Simulation summary

formula  symmetry  system  functional  remark  result
wurtzite-structure GaN with 12.5% of its cation sites occupied by B  -  no applied stress, one SQS realization with cell contents Ga42B6N48, uniformly poled (one domain)  r2SCAN+rVV10  not checked against measurements  e31 piezoelectric coefficient -0.30 C/m2; e15 piezoelectric coefficient -0.20 C/m2; e31,f -0.38 C/m2
gaseous IrCl3(OH)  -  name: trichloro(hydroxo)iridium  ωB97X-D3(BJ)  -  highest Hirshfeld spin population among the chlorine atoms 0.31; Hirshfeld spin population on the hydroxo ligand 0.32
Ti(N(CH3)2)Cp adsorbed on Al-terminated Al3Ti(110)  -  -  r2SCAN+rVV10//rev-vdW-DF2  the same calculation in rev-vdW-DF2 missed its lab check  formation energy relative to Ti(s), CH4(g), NH3(g) and H2(g) 5.49 eV
gaseous CHFBr  -  name: bromofluoromethyl radical  ωB97X-D3(BJ)  -  zero-point energy 0.463 eV
the reaction SiH2SiH2* → 2 SiH2* on Mo/Si-terminated tetragonal MoSi2(110)  -  -  RPBE//rev-vdW-DF2  not checked against measurements  reaction energy with each species adsorbed separately -0.21 eV
Sc-doped tetragonal (P42/nmc) ZrO2 with Sc on 6.25% of cation sites and compensating vacancies on 1.56% of O sites  -  on a (001) polar-phase template at -1% epitaxial strain, in its own energetically favored orientation, one Zr30Sc2O63 quasirandom configuration  r2SCAN+rVV10  -  crystallographic density 5.990 g cm⁻³; effective phonon frequency of the polar modes 228 cm-1
gas-phase dissociation SeH(vinyl)⁺ → SeH + C2H3⁺  -  -  ωB97M-V//ωB97X-D3(BJ)  not checked against measurements  ΔE of dissociation at 0 K 2.98 eV
amorphous Si3N4, surface groups: 4.3 NH2/nm² + 4.3 NH/nm²  -  reaction N-H* + MoO2Cl2 → N-MoO2Cl* + HCl at a full inhibitor layer of acetic acid (bound by AcOH + NH2* → C2H3O2* + NH3; 4.3 per nm²), lateral cell area: 1.16 nm²  r2SCAN+rVV10  one patch of a glass that a learned potential made; the slab has a lower form  reacting H-Cl distance at the transition state 1.52 Å; reacting Mo-N distance at the transition state 2.00 Å; reacting N-H distance at the transition state 1.35 Å; reacting Mo-Cl distance at the transition state 2.97 Å
gas-phase dissociation SiH(vinyl) → Si(vinyl) + H  -  -  PBE0-D3(BJ)//ωB97X-D3(BJ)  not checked against measurements  bond dissociation energy (BDE) at 0 K 3.03 eV
LaPt4Ge12  Im-3  r2SCAN structure  GGA-PBEsol  -  ⟨vF⟩ 4.47 ×10⁵ m/s
gas-phase dissociative electron attachment e⁻ + WOCl4(OMe2) → WOCl3(OMe2)⁻ + Cl  -  -  r2SCAN-D4//ωB97X-D3(BJ)  not checked against measurements; a ground state's spin is unsure  thermochemical onset at 0 K 1.51 eV
clean TiN(100) surface  -  etch step *NH + HCl(g) → Cl (on 1 Ti) + *NH-H (HCl splitting its H-Cl bond; once the site has reacted with 1 HCl), lateral cell area of 1.16 nm²  RPBE//r2SCAN+rVV10  not checked against measurements  energy of adsorption before the reaction step (negative if bound) -0.12 eV; ΔE_rxn (separated reactants → product) -0.15 eV
boron–iodine neutral-atom pair in isolation  -  lowest electronic state found, relative to the separated-atom limit  scalar-relativistic Hartree-Fock  not checked against measurements  two-body interaction energy at 0.5 Å separation 605.5 eV; two-body interaction energy at 0.6 Å separation 355.1 eV; two-body interaction energy at 0.7 Å separation 216.8 eV; two-body interaction energy at 0.8 Å separation 138.8 eV; two-body interaction energy at 0.9 Å separation 92.40 eV; two-body interaction energy at 1 Å separation 62.42 eV
ruthenium metal (Ru)  -  migration of the Mn_Ru–V_Ru pair, path: the lowest for long-range travel  RPBE  a rival form or path lies close; the same calculation in PBEsol missed its lab check  ΔP_min, lowest principal value of the transition-state elastic dipole tensor less the orientational average of the ground-state one (P > 0 for expansion) -1.7 eV; intermediate principal component of the activation elastic dipole, saddle point minus orientation-averaged ground state (positive if it expands the crystal) 0.0 eV; largest principal value of the saddle-point elastic dipole tensor relative to the orientationally averaged ground-state dipole tensor (positive for lattice expansion) 9.1 eV
NiSi2/AlN/NiSi2 stack in short circuit ((0001)-oriented wurtzite film, Si-terminated (001) electrodes)  -  8 cation layers thick, fluorite-structure NiSi2 strained to match the film, single domain with abrupt interfaces  r2SCAN+rVV10  not checked against measurements  minimum in-plane principal strain applied to the electrode to match the film (positive for tension) 0.0 %; max. principal electrode strain for lattice matching to the film (tensile > 0) 3.9 %
W(110) (clean surface)  -  C atom (in C3H9Si; bonded to 3 H and Si) of reacted SiMe3Cl (split into C3H9Si (on W) and Cl (on W)), surface coverage 0.88 nm⁻²  r2SCAN ΔSCF on r2SCAN+rVV10 geometries  its lab check passed, but had no case like this; other products may be lower  binding energy Eb of the carbon 1s level with respect to the Fermi energy after calibration to one experimental line 283.74 eV